According to r2SCAN-D4//ωB97X-D3(BJ), the exchange reaction SiH2Cl2(g) + AlI3(g) → SiHCl2I(g) + AlHI2(g) (remark: not checked against measurements) has an activation enthalpy ΔH‡ at 298 K for the singlet pathway from isolated reactants of 68.5 kJ mol⁻¹.

According to r2SCAN with half a core hole, an O atom (neighbours Ga at 1.86 Å (which has 4 O), Zn at 2.09 Å (3 O), In at 2.12 Å (6 O), Zn at 2.13 Å (4 O); 3.5 Å from the defect) at an O vacancy (charge 0; the missing O was bonded to 3 In and 1 Zn; nearest metals In at 1.8 Å, Zn at 1.8 Å, In at 2.2 Å, In at 2.9 Å and Zn at 3.7 Å) in amorphous In-Ga-Zn oxide (In:Ga:Zn = 1:1:2) (remark: such values missed their lab check; a learned potential made the glass) has an oxygen K-edge absorption threshold shift ΔE relative to the same atom in the absence of the defect of 0.19 eV and a shift of the intensity-weighted mean energy of the O K-edge absorption vs. the same atom with the defect absent of 0.02 eV.

At the r2SCAN+rVV10//rev-vdW-DF2 level, the reaction Ru(tmm)(CO)* → Ru(tmm)* + CO* on Ru(0001) (tmm: trimethylenemethane) (remark: the same calculation in rev-vdW-DF2 missed its lab check) shows an activation barrier relative to the adsorbed reactant of 0.53 eV.

At the DFT (PBEsol) level, a perovskite BaTiO3 supercell of 8 formula units with 1 Ba removed and 2 H added interstitially (most stable configuration found, fully relaxed, P1 symmetry, pseudocubic a ≤ b ≤ c) (remark: not checked against measurements; includes local shifts around the defects) shows an average Ti polar off-centering along a of 0.029 Å, an average b-axis polar displacement of titanium atoms of 0.112 Å and a mean polar off-centring of titanium along the c axis of 0.122 Å.

According to LAK on r2SCAN geometries, an In atom (bonded to 6 O; 3.80 Å from the defect) at interstitial H (charge +1; as a hydroxyl; nearest metals Ga at 2.3 Å, Ga at 2.5 Å, In at 3.2 Å, Ga at 3.4 Å and In at 3.5 Å) in amorphous InGaZnO4 cooled from the melt at 270 K/ps (remark: such values missed their lab check, which had only other elements; a learned potential made the glass; includes a lasting rearrangement of the glass) has an indium-115 quadrupolar coupling C_Q of -139 MHz.

According to HSE06 on r2SCAN+rVV10 geometries, In-doped layered hexagonal ZnO with charge-compensating cation vacancies (In on 4.17%, vacancies on 2.08% of cation sites), layers held flat (zero pressure, one Zn45In2O48 SQS) (remark: this method missed its lab check) has a computed E_gap (counting any defect levels) of 2.5 eV.

According to detailed balance with unit sticking on optB88-vdW//rev-vdW-DF2, MoO2Br adsorbed on the Mo (110) facet (remark: the same calculation in rev-vdW-DF2 missed its lab check on binding energies; some starts fell apart, so it may be short-lived) has a log₁₀ of the desorption rate coefficient in s⁻¹ at 200 °C of -40.0, a log₁₀ of the desorption rate coefficient in s⁻¹ at 300 °C of -29.8 and a log₁₀ of the desorption rate coefficient in s⁻¹ at 400 °C of -22.6.

At the HSE06 ΔSCF on r2SCAN+rVV10 geometries level, an N atom (bonded to H, C and N; donating an H bond to O) of intact adsorbed 1,2,4-triazole on amorphous Al2O3 with 7.2 OH groups/nm² (θ = 0.90 nm⁻²) (remark: not checked against measurements; one small patch, and a learned potential made the glass; the surface is metastable, as it has a lower form) shows a core-level N 1s binding-energy shift (relative to N bonded to H, C and N in gaseous triazole) of -0.59 eV.

According to rev-vdW-DF2, Ni(CH3N(CH3)CH2CHN(CH3)CH3) adsorbed on Ni/Si-terminated NiSi(010) (axes b < a < c) has a net Bader charge of the adsorbate of -0.51 e, a ΔΦ upon adsorption (1 adsorbate per 1.16 nm²) of -1.31 eV and a highest harmonic wavenumber of the adsorbate of 3048 cm⁻¹.

At the rev-vdW-DF2 level, an ordered monolayer of the alkene C13H26 (Si-H* + R-CH=CH2 → Si-CH2CH2R*, R = undecyl) on Si(111), with one H on each top Si atom (3.13 molecules per nm², 2 per cell) (remark: this kind of calculation missed its lab check; such tilts were far too large) shows an average tilt of the tails away from the perpendicular to the surface of 55.5 °.

According to harmonic transition-state theory on r2SCAN+rVV10//rev-vdW-DF2, Al(CH3CH(CH2)CH3)2(acac)* dissociation into Al(CH3CH(CH2)CH3)2* and acac* on Al/Ir-terminated IrAl(110) (acac: acetylacetonate) (remark: the same calculation in rev-vdW-DF2 missed its lab check on barriers; an earlier saddle may be higher; no saddle, and the path may rise further) has a log10 k_fwd (s⁻¹) at 200 °C of 9.1, a log10 k_fwd (s⁻¹) at 300 °C of 9.7, a log10 k_fwd (s⁻¹) at 400 °C of 10.1, a 300 °C reverse rate constant per site at unit coverages, log10(k/s⁻¹) of 9.1 and a log₁₀ of the surface reaction probability per collision from the gas phase at 300 °C of 0.0.

At the scalar-relativistic ωB97M-V level, an isolated neutral C–Fe atom pair (lowest-energy state found, with respect to the isolated atoms) (remark: not checked against measurements) shows an energy relative to the separated atoms at R = 0.8 Å of 49.69 eV, an energy relative to the separated atoms at R = 0.9 Å of 26.01 eV, an energy relative to the separated atoms at R = 1 Å of 12.78 eV, an energy relative to the separated atoms at R = 1.1 Å of 5.243 eV, an energy relative to the separated atoms at R = 1.2 Å of 0.946 eV and an energy relative to the separated atoms at R = 1.3 Å of -1.369 eV.